[PBEsol] In2BP3 in I-4m2: heat of formation = 0.06 eV/atom
[PBEsol] strontium zinc aluminum oxide SrZnAl2O5 in C2 (remark: without LO-TO splitting): ω_max(Γ) = 865 1/cm
[r2SCAN+rVV10] Sr2MnZnO2Te2 in Cm (remark: doubtful: it includes the strain energy of another functional's geometry): heat of formation = -1.88 eV/atom
[r2SCAN] calcium iridium boride CaIr3B in Pm-3m (remark: doubtful; without LO-TO splitting): ω_max(Γ) = 584 1/cm